Calculated properties

* hcp Sc in P63/mmc, at 1.5 GPa: r²SCAN ρ0λ within the basal plane 14.62 10⁻¹⁶ Ω m², (ρλ)_c 5.047 10⁻¹⁶ Ω m²
* WC-type molybdenum phosphide, +1.6% uniaxial strain parallel to [0001]: GGA-PBEsol ρ0λ within the basal plane 12.57 10⁻¹⁶ Ω m², (ρλ)_c 8.936 10⁻¹⁶ Ω m², elastic strain energy 4.550 meV atom⁻¹, uniaxial stress (tension positive) 6.333 GPa
* AlB2-type niobium diboride in P6/mmm, #191: GGA-PBEsol ρ0λ within the basal plane 6.080 10⁻¹⁶ Ω m², (ρλ)_c 5.886 10⁻¹⁶ Ω m²
* Ir1 Pt3 in P-6m2, #187, constrained to the Ru3Ir lattice: r²SCAN ρ0λ within the basal plane 4.606 10⁻¹⁶ Ω m², (ρλ)_c 5.454 10⁻¹⁶ Ω m²
* molybdenum in Im-3m, #229, -0.8% biaxial strain parallel to (001): PW91 ρ0λ within the basal plane 5.931 10⁻¹⁶ Ω m², (ρλ)_c 5.913 10⁻¹⁶ Ω m², elastic strain energy 3.763 meV atom⁻¹, avg. in-plane stress (+ = tension) -4.382 GPa
* B2 CoAl in Pm-3m, -1.6% biaxial strain in the (001) plane: GGA-PBE ρ0λ within the basal plane 19.14 10⁻¹⁶ Ω m², (ρλ)_c 10.06 10⁻¹⁶ Ω m², elastic strain energy 5.568 meV atom⁻¹, avg. in-plane stress (+ = tension) -4.421 GPa
* rubidium in Im-3m, #229, +1.6% biaxial strain parallel to (111): GGA-PBE ρ0λ within the basal plane 25.17 10⁻¹⁶ Ω m², (ρλ)_c 25.29 10⁻¹⁶ Ω m²
* Ge1 Nb1 Ti1 in P3m1, #156: GGA-PBEsol ρ0λ within the basal plane 10.39 10⁻¹⁶ Ω m², (ρλ)_c 71.83 10⁻¹⁶ Ω m²
* AlB2-type YB2 in P6/mmm: r²SCAN ρ0λ within the basal plane 11.16 10⁻¹⁶ Ω m², (ρλ)_c 14.99 10⁻¹⁶ Ω m²
* body-centered tetragonal indium, at p = 0.5 GPa: WC ρ0λ within the basal plane 6.811 10⁻¹⁶ Ω m², (ρλ)_c 7.576 10⁻¹⁶ Ω m²
* B1 zirconium nitride, +3.6% biaxial strain parallel to (001): GGA-PBEsol ρ0λ within the basal plane 7.187 10⁻¹⁶ Ω m², (ρλ)_c 6.451 10⁻¹⁶ Ω m², elastic strain energy 53.20 meV atom⁻¹, avg. in-plane stress (+ = tension) 18.42 GPa
* TaGa3 in I4/mmm, +2.4% biaxial strain in the (001) plane: GGA-PBEsol ρ0λ within the basal plane 32.88 10⁻¹⁶ Ω m², (ρλ)_c 32.37 10⁻¹⁶ Ω m², elastic strain energy 16.93 meV atom⁻¹, avg. in-plane stress (+ = tension) 6.803 GPa
* ω-titanium, -1.5% biaxial strain parallel to (0001): optB88-vdW ρ0λ within the basal plane 11.68 10⁻¹⁶ Ω m², (ρλ)_c 13.53 10⁻¹⁶ Ω m², elastic strain energy 6.265 meV atom⁻¹, avg. in-plane stress (+ = tension) -3.967 GPa
* bcc lithium, +0.8% biaxial strain parallel to (001): WC ρ0λ within the basal plane 9.394 10⁻¹⁶ Ω m², (ρλ)_c 9.367 10⁻¹⁶ Ω m²
* β-Sn in I41/amd: r²SCAN ρ0λ within the basal plane 8.215 10⁻¹⁶ Ω m², (ρλ)_c 9.380 10⁻¹⁶ Ω m²
* B2 ruthenium aluminide, -1.5% biaxial strain parallel to (111): GGA-PBEsol ρ0λ within the basal plane 5.353 10⁻¹⁶ Ω m², (ρλ)_c 5.533 10⁻¹⁶ Ω m², elastic strain energy 8.448 meV atom⁻¹, avg. in-plane stress (+ = tension) -7.031 GPa
* rock-salt LaTe in Fm-3m, -4.5% biaxial strain in the (111) plane, other dimensions held: GGA-PBEsol ρ0λ within the basal plane 13.49 10⁻¹⁶ Ω m², (ρλ)_c 13.17 10⁻¹⁶ Ω m², elastic strain energy 58.27 meV atom⁻¹, avg. in-plane stress (+ = tension) -7.043 GPa
* Al2 Cu1 Ir1 in P4/mmm, #123, constrained to the NiCuAl2 lattice: GGA-PBEsol ρ0λ within the basal plane 16.36 10⁻¹⁶ Ω m², (ρλ)_c 7.981 10⁻¹⁶ Ω m²
* tantalum in Im-3m, #229, biaxially strained by +1% in the (001) plane, cell otherwise fixed: GGA-PBE ρ0λ within the basal plane 4.421 10⁻¹⁶ Ω m², (ρλ)_c 4.300 10⁻¹⁶ Ω m², elastic strain energy 4.492 meV atom⁻¹, avg. in-plane stress (+ = tension) 4.025 GPa
* hcp Sr in P63/mmc: GGA-PBEsol ρ0λ within the basal plane 40.87 10⁻¹⁶ Ω m², (ρλ)_c 19.09 10⁻¹⁶ Ω m²
* NaTl-type NaIn, +2.4% biaxial strain parallel to (001): GGA-PBEsol ρ0λ within the basal plane 26.05 10⁻¹⁶ Ω m², (ρλ)_c 34.76 10⁻¹⁶ Ω m², elastic strain energy 1.972 meV atom⁻¹, avg. in-plane stress (+ = tension) 0.582 GPa
* Al2NP in R-3m: GGA-PBEsol ρ0λ within the basal plane 11.23 10⁻¹⁶ Ω m², (ρλ)_c 19.50 10⁻¹⁶ Ω m²
* C2 Ta1 Ti1 in R-3m, #166: r²SCAN ρ0λ within the basal plane 9.689 10⁻¹⁶ Ω m², (ρλ)_c 9.206 10⁻¹⁶ Ω m²
* rock-salt NbC in Fm-3m, +2% biaxial strain in the (001) plane: GGA-PBEsol ρ0λ within the basal plane 7.287 10⁻¹⁶ Ω m², (ρλ)_c 7.155 10⁻¹⁶ Ω m², elastic strain energy 20.75 meV atom⁻¹, avg. in-plane stress (+ = tension) 14.22 GPa
* C1 Nb1 Ta1 in P3m1, #156: r²SCAN ρ0λ within the basal plane 25.77 10⁻¹⁶ Ω m², (ρλ)_c 21.15 10⁻¹⁶ Ω m², Hill-averaged Poisson ratio 0.279, aggregate compressional wave velocity VP 6.143 km/s, transverse sound velocity vt of the polycrystalline aggregate 3.404 km/s, θD from the mean sound velocity 468.8 K
* Al2 Rh1 Ti1 in P4/mmm, #123, constrained to the TiAgAl2 lattice: r²SCAN ρ0λ within the basal plane 9.522 10⁻¹⁶ Ω m², (ρλ)_c 16.46 10⁻¹⁶ Ω m²
* fcc calcium in Fm-3m, #225, -1.5% biaxial strain parallel to (001): LDA ρ0λ within the basal plane 12.20 10⁻¹⁶ Ω m², (ρλ)_c 12.65 10⁻¹⁶ Ω m²
* C1 Mo1 Ti1 in I-4m2, #119: GGA-PBEsol ρ0λ within the basal plane 14.01 10⁻¹⁶ Ω m², Hill-averaged Poisson ratio 0.290, aggregate compressional wave velocity VP 7.154 km/s, transverse sound velocity vt of the polycrystalline aggregate 3.891 km/s, θD from the mean sound velocity 554.9 K
* B2 MgAu, -2.4% uniaxial strain parallel to [001]: GGA-PBEsol ρ0λ within the basal plane 8.666 10⁻¹⁶ Ω m², (ρλ)_c 8.624 10⁻¹⁶ Ω m², elastic strain energy -0.419 meV atom⁻¹, uniaxial stress (tension positive) -0.653 GPa
* NiCoSi2 in P4/mmm: GGA-PBEsol ρ0λ within the basal plane 8.272 10⁻¹⁶ Ω m², (ρλ)_c 10.51 10⁻¹⁶ Ω m²
* α-tungsten carbide, +3% biaxial strain parallel to (0001): GGA-PBEsol ρ0λ within the basal plane 20.00 10⁻¹⁶ Ω m², (ρλ)_c 33.47 10⁻¹⁶ Ω m², elastic strain energy 49.14 meV atom⁻¹, avg. in-plane stress (+ = tension) 23.83 GPa
* beta1-Cu3Al in Fm-3m, #225, +1.6% biaxial strain parallel to (001): GGA-PBEsol ρ0λ within the basal plane 7.088 10⁻¹⁶ Ω m², (ρλ)_c 7.177 10⁻¹⁶ Ω m², elastic strain energy 0.260 meV atom⁻¹, avg. in-plane stress (+ = tension) 0.079 GPa